Calculations on tetragonal Br2 K4 O1 (1 0 0) (No. 139) (d_slab = 10.2 Å) with vdW-DF2 yield a theoretical direct band gap of 0.731 eV. With HLE17, we obtain for the (100) surface of SrTcO3 (C2/m) (6.1 Å film) a theoretical direct band gap of 0.917 eV. With DFT-PBEsol, we obtain for WZ aluminum arsenide (11-20) (d_slab = 14.0 Å) a theoretical direct band gap of 1.629 eV. In the lab, bulk AlAs (phase not stated) shows a smallest direct gap of 3.13 eV (4 K). With hybrid DFT (HSE06), we obtain for rhombohedral As1 F6 In1 (11-20) (No. 148) (d_slab = 11.4 Å) a theoretical direct band gap of 5.416 eV. Calculations on the (11-20) surface of Cd5S2Se3 (R3m) (6.3 Å film) with hybrid DFT (HSE06) yield a theoretical direct band gap of 2.452 eV. With hybrid DFT (HSE06), we obtain for tetragonal Cl2 Cs2 F2 Pb1 (1 0 0) (No. 139) (d_slab = 4.9 Å) a theoretical direct band gap of 5.434 eV. Calculations on monoclinic Cl5 Cs2 Tl3 (0 1 0) (No. 12) (d_slab = 9.1 Å) with DFT-PBEsol yield a theoretical direct band gap of 3.566 eV. Calculations on cubic H6 Ir1 Na1 Ra1 (1 1 0) (No. 216) (d_slab = 11.2 Å) with HISS+SOC yield a theoretical direct band gap of 4.310 eV. Calculations on the (11-20) surface of MgCd2ZnSe4 (P3m1) (10.5 Å film) with HISS yield a theoretical direct band gap of 3.014 eV. With hybrid DFT (HSE06), we obtain for monoclinic Cd1 Hg1 Te5 Zn3 (0 1 0) (No. 8) (d_slab = 8.8 Å) a theoretical direct band gap of 2.188 eV. Calculations on the (11-20) surface of BaHfP2 (R-3m) (7.8 Å film) with DFT (r2SCAN) yield a theoretical direct band gap of 0.568 eV. Calculations on LaBiO2Te (I4mm) with HSE03 yield a theoretical direct band gap of 1.651 eV and a hole eff. mass (directional harmonic avg.) of 0.534 m₀.